Calculated properties

Formula; Symmetry; Method; Heat of formation [eV/atom]
FeHfP; Pnma; r2SCAN; -0.96